Simulation summary

C6H5BrN2O (P2_1/c) | r2SCAN+rVV10 | conduction-band density-of-states effective mass: 5.7 m0 | effective density of states for electrons at room temperature: 3.4e+20 per cm³ | ΔE to next CB: 0.00 eV | m_h*: 4.3 m0 | valence band DOS mass: 4.3 m0 | 300 K effective density of valence-band states N_V: 2.3e+20 per cm³
Lu2CI2 (R-3m) | r2SCAN+rVV10 | conduction-band density-of-states effective mass: 1.9 m0 | effective density of states for electrons at room temperature: 6.4e+19 per cm³ | ΔE to next CB: 2.87 eV | m_h*: 0.59 m0 | valence band DOS mass: 1.3 m0 | 300 K effective density of valence-band states N_V: 3.6e+19 per cm³
HgIn2ZrBr6 (R3) | r2SCAN+rVV10 | conduction-band density-of-states effective mass: 12 m0 | effective density of states for electrons at room temperature: 1.1e+21 per cm³ | ΔE to next CB: 0.00 eV | m_h*: 3.2 m0 | valence band DOS mass: 3.9 m0 | 300 K effective density of valence-band states N_V: 2e+20 per cm³
Mn2HfSnO6 (R3) | r2SCAN+U | conduction-band density-of-states effective mass: 0.23 m0 | effective density of states for electrons at room temperature: 2.7e+18 per cm³ | energy offset of the next same-spin conduction band: 1.89 eV | ΔE from CBM to opposite-spin CBM: 0.17 eV | m_h*: 6.2 m0 | valence band DOS mass: 6.7 m0
VFeBeAl (F-43m) | r2SCAN | conduction-band density-of-states effective mass: 2.1 m0 | effective density of states for electrons at room temperature: 7.8e+19 per cm³ | ΔE to next CB: 0.37 eV | m_h*: 0.75 m0 | valence band DOS mass: 4.3 m0 | 300 K effective density of valence-band states N_V: 2.2e+20 per cm³
alpha-KrF2 | r2SCAN+rVV10 | conduction-band density-of-states effective mass: 2.7 m0 | effective density of states for electrons at room temperature: 1.1e+20 per cm³ | m_h*: 3.5 m0 | valence band DOS mass: 16 m0 | 300 K effective density of valence-band states N_V: 1.6e+21 per cm³ | E(VB) − E(VB−1): 0.00 eV
C16H22N2 (P-1) | r2SCAN+rVV10 | conduction-band density-of-states effective mass: 4.9 m0 | effective density of states for electrons at room temperature: 2.8e+20 per cm³ | ΔE to next CB: 0.12 eV | m_h*: 8.1 m0 | valence band DOS mass: 7.2 m0 | 300 K effective density of valence-band states N_V: 4.9e+20 per cm³
AsPS3 (Ima2) | r2SCAN+rVV10 | conduction-band density-of-states effective mass: 2.0 m0 | effective density of states for electrons at room temperature: 6.9e+19 per cm³ | ΔE to next CB: 0.38 eV | m_h*: 1.1 m0 | valence band DOS mass: 1.0 m0 | 300 K effective density of valence-band states N_V: 2.7e+19 per cm³
Co2Fe3Sb(PO4)6 (P1) | r2SCAN+U | conduction-band density-of-states effective mass: 19 m0 | effective density of states for electrons at room temperature: 2.1e+21 per cm³ | energy offset of the next same-spin conduction band: 0.00 eV | ΔE from CBM to opposite-spin CBM: 0.11 eV | m_h*: 10 m0 | valence band DOS mass: 5.7 m0
RbVO2(SeO4)·3H2O (P2_1) | r2SCAN | conduction-band density-of-states effective mass: 7.4 m0 | effective density of states for electrons at room temperature: 5.1e+20 per cm³ | ΔE to next CB: 0.00 eV | m_h*: 45 m0 | valence band DOS mass: 20 m0 | 300 K effective density of valence-band states N_V: 2.3e+21 per cm³
bixbyite Al2O3 | r2SCAN | conduction-band density-of-states effective mass: 0.40 m0 | effective density of states for electrons at room temperature: 6.4e+18 per cm³ | ΔE to next CB: 3.06 eV | m_h*: 8.8 m0 | valence band DOS mass: 29 m0 | 300 K effective density of valence-band states N_V: 4e+21 per cm³
BaCu2SnSe3S (P1) | r2SCAN+rVV10 | conduction-band density-of-states effective mass: 0.27 m0 | effective density of states for electrons at room temperature: 3.6e+18 per cm³ | ΔE to next CB: 1.00 eV | m_h*: 0.65 m0 | valence band DOS mass: 1.1 m0 | 300 K effective density of valence-band states N_V: 2.9e+19 per cm³
C18H8CuF4N2O4 (P-1) | r2SCAN+rVV10 | conduction-band density-of-states effective mass: 8.0 m0 | effective density of states for electrons at room temperature: 5.7e+20 per cm³ | energy offset of the next same-spin conduction band: 0.03 eV | ΔE from CBM to opposite-spin CBM: 0.50 eV | m_h*: 23 m0 | valence band DOS mass: 6.2 m0
wurtzite CdO (P6_3mc) | r2SCAN | conduction-band density-of-states effective mass: 0.064 m0 | effective density of states for electrons at room temperature: 4.1e+17 per cm³ | ΔE to next CB: 4.26 eV | m_h*: 1.6 m0 | valence band DOS mass: 2.6 m0 | 300 K effective density of valence-band states N_V: 1e+20 per cm³
RaThP2 (R-3m) | r2SCAN+rVV10 | conduction-band density-of-states effective mass: 0.81 m0 | effective density of states for electrons at room temperature: 1.8e+19 per cm³ | ΔE to next CB: 2.14 eV | m_h*: 0.66 m0 | valence band DOS mass: 2.0 m0 | 300 K effective density of valence-band states N_V: 6.9e+19 per cm³
C3H2F3N (P2_12_12_1) | r2SCAN+rVV10 | conduction-band density-of-states effective mass: 5.9 m0 | effective density of states for electrons at room temperature: 3.6e+20 per cm³ | ΔE to next CB: 0.00 eV | m_h*: 18 m0 | valence band DOS mass: 19 m0 | 300 K effective density of valence-band states N_V: 2.1e+21 per cm³